[r²SCAN] a-ZrO₂ with a crystalline Hf₃TiN₄ overlayer, interfacial oxygen 7 nm⁻² (remark: a learned potential made the glass): electrode work function (WF) after interface cleavage = 5.497 eV
[r²SCAN+rVV10 with HSE06 band edges] triclinic HfZrO₄(110) [baddeleyite (110)]/rhombohedral LiTaO₃(112̄0) stack: VBO (HfZrO₄ relative to LiTaO₃) = 0.32 eV, CBO (HfZrO₄ relative to LiTaO₃) = 0.44 eV
[r²SCAN] Hf₃Si₂ on a 3C-SiC(100) substrate: specific interfacial energy = 1.62 J m⁻²
[r²SCAN+rVV10 with HSE06 band edges] W(110)–Sr-terminated SrZrO₃(101) interface: ΦBn = 0.97 eV
[r²SCAN] a-Al₂O₃ with a largely disordered Lu₃Nb overlayer, interfacial oxygen 7 nm⁻² (remark: a learned potential made the glass; this method failed its lab check): WF_eff = 3.081 eV
[r²SCAN+rVV10 with HSE06 band edges] cubic CeO₂(111) with an orthorhombic Co₂Si(100) overlayer (remark: this method failed a lab check: a barrier's change between two metals on one substrate): ΦBn = 0.74 eV, ΦBp = 2.74 eV
[r²SCAN+rVV10 with HSE06 band edges] monolayer h-BN on Sc(0001): ΦBn = 1.583 eV, ΦBp = 4.037 eV
[r²SCAN] YZn on a c-BN(110) substrate: specific interfacial energy = 2.55 J m⁻²